{"formula": "Au8In2Ga", "sg": "Immm", "xc": "r²SCAN", "bare Drude plasma energy [eV]": 6.79, "minimum principal-axis bare plasma energy ħω_p,min [eV]": 5.65, "localised surface plasmon Q factor (−ε_1/ε_2) for 633 nm light": 0.77, "solar absorptance of an opaque sample [%]": 25, "T_lum (film thickness 10 nm) [%]": 25, "width of the hyperbolic frequency range [eV]": 0.00}